Calculated properties

At the ωB97M-V//ωB97X-D3(BJ) level, the gas-phase dissociative electron attachment e⁻ + Mo(EtCp)2H2 → Mo(EtCp)H2 + EtCp⁻ (remark: not checked against measurements) shows a thermochemical threshold energy at 0 K of 3.24 eV.
At the r2SCAN-D4//ωB97X-D3(BJ) level, the gas-phase ion-pair formation e⁻ + PtCp(OH) → PtCp⁺ + OH⁻ + e⁻ (remark: not checked against measurements; a ground state's spin is unsure) shows a thermochemical threshold energy at 0 K of 9.45 eV.
At the ωB97M-V//ωB97X-D3(BJ) level, the appearance of F⁺ from gaseous (CF3)2CHOH under electron impact (co-products: CF3CH(CF2)OH + 2 e⁻) (parent molecule: hexafluoroisopropanol) shows a thermochemical threshold energy at 0 K of 22.79 eV.
At the B2GP-PLYP-D3(BJ)//ωB97X-D3(BJ) level, the gas-phase dissociative ionization e⁻ + SeH(OEt) → SeH + OEt⁺ (rearranged) + 2 e⁻ (remark: not checked against measurements) shows a thermochemical threshold energy at 0 K of 8.42 eV.
According to r2SCAN-D4//ωB97X-D3(BJ), the electron-attachment-induced fragmentation of vapor-phase SnHF2 into SnHF⁻ and neutral F (remark: not checked against measurements) has a thermochemical threshold energy at 0 K of 2.43 eV.
At the PBE0-D3(BJ)//ωB97X-D3(BJ) level, the gas-phase dissociative ionization e⁻ + RhF2(OH) → RhF2 + OH⁺ + 2 e⁻ (remark: not checked against measurements) shows a thermochemical threshold energy at 0 K of 14.94 eV.
At the r2SCAN-D4//ωB97X-D3(BJ) level, the loss of Cl⁻ from AlFCl on gas-phase electron attachment to leave neutral AlF (remark: not checked against measurements) shows a thermochemical threshold energy at 0 K of -0.34 eV.
At the ωB97M-V//ωB97X-D3(BJ) level, the gas-phase dissociative electron attachment e⁻ + MoMeF5 → MoF5 + CH3⁻ (remark: not checked against measurements) shows a thermochemical threshold energy at 0 K of 0.92 eV.
At the ωB97M-V//ωB97X-D3(BJ) level, the appearance of H⁺ from gaseous Si2H5Cl under electron impact (co-products: SiH2ClSiH2 + 2 e⁻) (parent molecule: chlorodisilane) (remark: not checked against measurements) shows a thermochemical threshold energy at 0 K of 17.23 eV.
According to r2SCAN-D4//ωB97X-D3(BJ), the gas-phase reaction e + SiH(OH)2 → OH⁺ + SiH(OH) + 2e (remark: not checked against measurements) has a thermochemical threshold energy at 0 K of 17.14 eV.
At the r2SCAN-D4//ωB97X-D3(BJ) level, the gas-phase dissociative ionization e⁻ + AlMe3(PH3) → AlMe3 + PH3⁺ + 2 e⁻ (remark: not checked against measurements) shows a thermochemical threshold energy at 0 K of 10.12 eV.
At the B2GP-PLYP-D3(BJ)//ωB97X-D3(BJ) level, the gas-phase ion-pair formation e⁻ + Ga(acac) → Ga⁺ + acac⁻ + e⁻ (acac: acetylacetonato) (remark: not checked against measurements) shows a thermochemical threshold energy at 0 K of 7.62 eV.
At the ωB97M-V//ωB97X-D3(BJ) level, the gas-phase dissociative ionization e⁻ + GaMe(O2CH) → GaMe + O2CH⁺ (rearranged) + 2 e⁻ (remark: not checked against measurements) shows a thermochemical threshold energy at 0 K of 10.59 eV.
According to CCSD(T)//ωB97X-D3(BJ), the gas-phase dissociative electron attachment e⁻ + SiH2(OMe) → SiH(OMe) + H⁻ (remark: not checked against measurements) has a thermochemical threshold energy at 0 K of 1.56 eV.
At the ωB97M-V//ωB97X-D3(BJ) level, the loss of H⁻ from MoHCl on gas-phase electron attachment to leave neutral MoCl (remark: not checked against measurements) shows a thermochemical threshold energy at 0 K of 1.71 eV.
According to PBE0-D3(BJ)//ωB97X-D3(BJ), the reaction SeOCl(g) + e⁻ → SeO⁺(g) + Cl⁻(g) + e⁻ (remark: not checked against measurements) has a thermochemical threshold energy at 0 K of 9.00 eV.